Simulation summary

Sn_Co substitutional defect at the Σ11 (113) symmetric [1$\bar{1}$0]-tilt grain boundary in fluorite CoSi$_2$, 0.94 nm² per solute atom
functional: DFT (r2SCAN)
remark: not checked against measurements; the host has moments that may be an artifact; the fracture surfaces are metastable
Rice-Wang change in work of separation per solute atom, solute left in its as-cleaved position (negative if embrittling): -2.98 eV
solute-induced change in work of separation, without solute migration to a more stable surface site: -0.51 J m-2
surface segregation energy from a substitutional site in bulk CoSi$_2$, solute left at its as-cleaved site (negative if bound): -3.94 eV

zircon-type HfSiO$_4$, Hf vacancy (V$_\text{Hf}$), charge +1, spin 1/2, about C1 symmetry, nucleus: Hf with 8 O at 2.05 to 2.38 Å, 2.34 Å from the atom with the most spin
functional: DD-PBE0 on HSE06 geometries
remark: the state is in doubt; the isotropic part lacks core polarization
A$_{iso}$(¹⁷⁷Hf): -12.4 MHz
¹⁷⁷Hf dipolar HFC A$_{dip}$ (A∥ = A$_{iso}$ + 2A_dip): -0.58 MHz